DFT results

compound; system; functional; remark; ΔE_vac relative to the adsorbate-free surface [eV]
dried a-SiO₂ with strained, exposed Si atoms and 1.4 free OH groups per nm²; reacted SiHCl3 (split into Cl3Si (on O) and H (on Si)), surface coverage 0.69 nm⁻²; r2SCAN on r2SCAN+rVV10 geometries; "one small patch, and a learned potential made the glass; the surface is metastable, as it has a lower form; other products may be lower"; 0.13